First-principles data

When Ba2CdAs2 (space group Cmc21) is calculated with r²SCAN, the volumetric mass density is 5.42 g/cm³, the ΔE vs. competing phases is -70 meV atom⁻¹ and the cohesive energy is 3.34 eV/atom.
We ran r²SCAN on Fe7Pd (space group Im-3m) and found that its volumetric mass density is 8.39 g/cm³, its cohesive energy is 4.60 eV/atom and its Fermi-level density of states is 0.33 per eV per atom.
We ran r²SCAN on Mn4FePd3 (space group I4/mmm) and found that its volumetric mass density is 8.64 g/cm³, its ΔE vs. competing phases is 99 meV atom⁻¹, its cohesive energy is 4.04 eV/atom and its Fermi-level density of states is 0.37 per eV per atom.
When CaBiF7 (space group P21212) is calculated with r²SCAN, the volumetric mass density is 4.71 g/cm³ and the cohesive energy is 3.93 eV/atom.
We ran r²SCAN+U on FeAl(BO3)2 (space group R-3) and found that its volumetric mass density is 3.93 g/cm³ and its ΔE vs. competing phases is 5 meV atom⁻¹.
We ran r²SCAN on Th3Pd3Sb4 (space group I-43d) and found that its volumetric mass density is 10.25 g/cm³, its ΔE vs. competing phases is -173 meV atom⁻¹ and its cohesive energy is 5.18 eV/atom.
We ran r²SCAN+rVV10 on CoIrS3 (space group Pna21) and found that its volumetric mass density is 7.90 g/cm³, its ΔE vs. competing phases is 31 meV atom⁻¹ and its cohesive energy is 4.87 eV/atom.
When Na3YCl6 (space group Fm-3m) is calculated with r²SCAN+rVV10, the volumetric mass density is 2.16 g/cm³, the ΔE vs. competing phases is 171 meV atom⁻¹ and the cohesive energy is 3.76 eV/atom.
We ran GGA-PBE on half-Heusler ThRhSb and found that its volumetric mass density is 9.99 g/cm³, its ΔE vs. competing phases is -82 meV atom⁻¹ and its cohesive energy is 5.94 eV/atom.
When 15R-SiC (space group R3m) is calculated with GGA-PBE, the volumetric mass density is 3.09 g/cm³, the ΔE vs. competing phases is 141 meV atom⁻¹ and the cohesive energy is 6.27 eV/atom. In the lab, it shows a density of 3.21 g/cm³ (15R). In the lab, SiC (phase not stated) shows a cohesive energy of 1227.7 kJ/mol.
When PtGeI6 (space group R-3) is calculated with rev-vdW-DF2, the volumetric mass density is 6.26 g/cm³ and the ΔE vs. competing phases is 76 meV atom⁻¹.
When Be2Ga2O5 (space group C2/c) is calculated with r²SCAN, the volumetric mass density is 5.05 g/cm³, the ΔE vs. competing phases is 102 meV atom⁻¹ and the cohesive energy is 5.43 eV/atom.
When K2Cu2Te5 (space group Cmcm) is calculated with r²SCAN+rVV10, the volumetric mass density is 5.37 g/cm³, the ΔE vs. competing phases is 7 meV atom⁻¹ and the cohesive energy is 3.02 eV/atom.
When LaThTe2Cl3 (space group P4/nmm) is calculated with r²SCAN+rVV10, the volumetric mass density is 6.11 g/cm³, the ΔE vs. competing phases is 115 meV atom⁻¹ and the cohesive energy is 4.93 eV/atom.
When KMgCr2F9 (space group P3m1) is calculated with r²SCAN+U, the volumetric mass density is 3.21 g/cm³.
We ran r²SCAN on Li4YbAs2 (space group R-3m) and found that its volumetric mass density is 4.75 g/cm³, its ΔE vs. competing phases is 10 meV atom⁻¹, its cohesive energy is 2.98 eV/atom and its Fermi-level density of states is 0.41 per eV per atom.
We ran r²SCAN+U on MgFeMo2O8 (space group C2/m) and found that its volumetric mass density is 4.08 g/cm³ and its ΔE vs. competing phases is 11 meV atom⁻¹.
When K2PtIn (space group I-42m) is calculated with r²SCAN, the volumetric mass density is 4.72 g/cm³, the ΔE vs. competing phases is 135 meV atom⁻¹, the cohesive energy is 2.64 eV/atom and the Fermi-level density of states is 0.22 per eV per atom.
When K6F7 (space group P-1) is calculated with r²SCAN+rVV10, the volumetric mass density is 2.43 g/cm³, the ΔE vs. competing phases is 30 meV atom⁻¹ and the cohesive energy is 3.64 eV/atom.
We ran r²SCAN+U on AgFeOF2 (space group Ima2) and found that its volumetric mass density is 6.06 g/cm³ and its ΔE vs. competing phases is 34 meV atom⁻¹.
When PtZnGa (space group I4/mmm) is calculated with r²SCAN, the volumetric mass density is 10.63 g/cm³, the ΔE vs. competing phases is 17 meV atom⁻¹, the cohesive energy is 3.88 eV/atom and the Fermi-level density of states is 0.31 per eV per atom.
When EuB2O3F2 (space group P31m) is calculated with r²SCAN, the volumetric mass density is 5.46 g/cm³, the ΔE vs. competing phases is 36 meV atom⁻¹ and the cohesive energy is 6.20 eV/atom.
We ran r²SCAN+U on Mn2ScOsO6 (space group R3) and found that its volumetric mass density is 6.46 g/cm³ and its ΔE vs. competing phases is 35 meV atom⁻¹.
When MnSbF8 (space group P-1) is calculated with r²SCAN+U+rVV10, the volumetric mass density is 4.27 g/cm³ and the ΔE vs. competing phases is 28 meV atom⁻¹.
We ran GGA-PBE on Ca2Hf5O12 (space group P1) and found that its volumetric mass density is 7.98 g/cm³, its ΔE vs. competing phases is 47 meV atom⁻¹ and its cohesive energy is 7.21 eV/atom.
When TiFeRuAl (space group P4/nmm) is calculated with r²SCAN, the volumetric mass density is 7.12 g/cm³, the cohesive energy is 5.36 eV/atom and the Fermi-level density of states is 0.69 per eV per atom.
When Na2Nb3B10 (space group P6/mmm) is calculated with GGA-PBE, the volumetric mass density is 4.70 g/cm³, the ΔE vs. competing phases is 8 meV atom⁻¹, the cohesive energy is 6.16 eV/atom and the Fermi-level density of states is 0.15 per eV per atom.
When MgCoMnF6 (space group C2/m) is calculated with r²SCAN+U, the volumetric mass density is 3.90 g/cm³ and the ΔE vs. competing phases is 9 meV atom⁻¹.
When Tl3CdCl5 (space group I4/mcm) is calculated with GGA-PBE, the volumetric mass density is 5.29 g/cm³, the ΔE vs. competing phases is 24 meV atom⁻¹ and the cohesive energy is 2.61 eV/atom.
When Ta3AlC2 MAX phase is calculated with GGA-PBE, the volumetric mass density is 12.30 g/cm³, the ΔE vs. competing phases is -13 meV atom⁻¹, the cohesive energy is 7.84 eV/atom and the Fermi-level density of states is 0.08 per eV per atom. As measured, it has a density of 12.2 g/cm³ (theoretical density from lattice parameters).
We ran GGA-PBE on Hf3Ge2O10 (space group P-1) and found that its volumetric mass density is 8.26 g/cm³, its ΔE vs. competing phases is 142 meV atom⁻¹ and its cohesive energy is 6.44 eV/atom.
We ran r²SCAN on alpha-selenium(IV) oxide and found that its volumetric mass density is 4.05 g/cm³, its ΔE vs. competing phases is -206 meV atom⁻¹ and its cohesive energy is 3.44 eV/atom. Experimentally, SeO2 (P42/mbc) has a density of 4.16 g/cm³ (selenolite, calculated from X-ray cell).